ordered AgSe0.5S1.5 in #9 | r2SCAN | stiffness matrix element C46 -5.3 GPa
La2Ni4AuSn3 in #115 | r2SCAN | electric field gradient (EFG) Vzz at lanthanum nuclei -2.28 ×10²¹ V/m² | (Vxx − Vyy)/Vzz at the La site 0.32 | magnitude of e²qQ/h at the La site 11.4 MHz | maximum lanthanum nuclear quadrupole resonance (NQR) frequency 2.41 MHz
Sr2Cu4AuAs3 in #115 | r2SCAN | intensity reflection coefficient at 450 nm 38 % | intensity reflection coefficient at 550 nm 41 % | intensity reflection coefficient at 633 nm 51 % | intensity reflection coefficient at 650 nm 49 %
Ca2Pd5InAl2 in P4/mbm | r2SCAN | nearest-neighbour bond length d(Pd–Al) 2.48 Å | nearest-neighbour bond length d(Pd–In) 2.84 Å | nearest-neighbour bond length d(Ca–Al) 2.93 Å
ordered NbTe0.5Se1.5 in #156 | r2SCAN+rVV10 | mean atomic volume 23.6 Å³/atom
Ni5Cu2Ga2 in #12 | r2SCAN | magnitude of e²qQ/h at the Ga site 16.4 MHz | maximum gallium nuclear quadrupole resonance (NQR) frequency 8.42 MHz
Hf2ZnGa3 in #65 | r2SCAN | mean atomic volume 17.0 Å³/atom
KNO2 in #14 | r2SCAN | electron DOS mass mde 9.6 m_0 | conduction-band effective DOS at 300 K 7.5e+20 cm⁻³ | splitting between the lowest and second-lowest conduction bands 0.00 eV | effective mass of a hole (m*h) 22 m_0 | mh* (DOS) 21 m_0 | 300 K effective density of valence-band states NV 2.5e+21 cm⁻³